r2SCAN on HSE06 geometries predicts that B on Al's site next to Y on Al's site in wurtzite AlN [P63mc] (charge -1, spin 1/2, about Cs symmetry) has a net spin magnetization summed over all Al sites of 0.27 electrons, a net spin magnetization summed over all B sites of 0.43 electrons, a net spin magnetization summed over all N sites of 0.28 electrons and a net spin magnetization summed over all Y sites of 0.03 electrons. HSE06 predicts that the Zn-C pair (Zn_Al–C_Al) in α-aluminum oxide [R3̄c] (charge -1, spin 1/2, about C1 symmetry) has a net spin magnetization summed over all Al sites of 0.05 electrons, a net spin magnetization summed over all C sites of 0.67 electrons, a net spin magnetization summed over all O sites of 0.28 electrons and a net spin magnetization summed over all Zn sites of 0.00 electrons.